optB88-vdW run on tetragonal La2IrPd in P4/mmm finished: density of states within about 0.4 eV of the Fermi energy = 0.619 states/eV per atom
HSE12 run on tetragonal BaNi2SnSb in P4/nmm, Mg-for-Sn substitution (Mg_{Sn}), x_Mg = 10% finished: density of states within about 0.4 eV of the Fermi energy = 0.430 states/eV per atom
r²SCAN run on orthorhombic WGa2SbO8 in Cmmm (remark: doubtful: two programs disagree under PBEsol) finished: density of states within about 0.4 eV of the Fermi energy = 0.136 states/eV per atom
LDA run on anticotunnite magnesium silicide finished: density of states within about 0.4 eV of the Fermi energy = 0.212 states/eV per atom
OFR2 run on Ca2Ir3O8 in R-3m, neutral Ir vacancy, 26-atom cell finished: density of states within about 0.4 eV of the Fermi energy = 0.667 states/eV per atom
r²SCAN run on orthorhombic La2AsTe in Pmmn finished: density of states within about 0.4 eV of the Fermi energy = 0.433 states/eV per atom, Voigt–Reuss–Hill shear modulus = 35.13 GPa, E_Hill = 88.74 GPa, Hill-averaged Poisson ratio = 0.263, polycrystalline longitudinal elastic wave velocity vl = 4.187 km/s, isotropic aggregate VS = 2.375 km/s
HSE06 run on Ca3GeN in Pm-3m, neutral Ge-on-N antisite, 35-atom cell finished: density of states within about 0.4 eV of the Fermi energy = 0.488 states/eV per atom
BEEF-vdW run on orthorhombic Y5Ir2Pb in Fmmm finished: density of states within about 0.4 eV of the Fermi energy = 0.960 states/eV per atom